formula & symmetry & case & theory & energy of formation [eV/atom] \\
\hline
CsZr$_{2}$N$_{3}$ & P$\bar{3}$m1 & - & r2SCAN meta-GGA & -1.43 \\
TiMo$_{2}$Ga$_{2}$B$_{4}$ & Immm & - & r2SCAN meta-GGA & -0.58 \\
Sc$_{9}$Pt$_{10}$ & I4/m & - & r2SCAN meta-GGA & -1.24 \\
Y8Ir & P-3m1 & - & DFT (PBEsol) & -0.10 \\
K$_{6}$FeW$_{2}$O$_{12}$ & C2/m & - & r2SCAN+U & -2.00 \\
BiAs$_{3}$O$_{6}$ & P4$_{3}$32 & - & r2SCAN+rVV10 & -1.32 \\
AuPO$_{3}$ & Pmma & - & r2SCAN+rVV10 & -1.42 \\
NiAlO(AsO4) & Pnma & - & r2SCAN+U & -2.02 \\
La$_{2}$CdNiO$_{6}$ & P2$_{1}$/c & - & r2SCAN meta-GGA & -2.43 \\
Cs$_{2}$CuSc$_{3}$Se$_{6}$ & P321 & - & r2SCAN+rVV10 & -1.65 \\
ScAl7N8 & Cm & - & r2SCAN+rVV10 & -1.66 \\
Sn$_{3}$O$_{4}$ & P4$_{2}$/mbc & - & r2SCAN+rVV10 & -1.63 \\
Ru$_{2}$HfGe & Fm$\bar{3}$m & - & r2SCAN meta-GGA & -0.69 \\
Sc$_{2}$Rh & I4/mmm & - & r2SCAN meta-GGA & -0.67 \\
Ba$_{2}$BiO$_{4}$ & I4/mmm & - & r2SCAN meta-GGA & -2.19 \\
MgS$_{2}$O$_{7}$ & Cc & spin polarization neglected & r2SCAN meta-GGA & -1.78 \\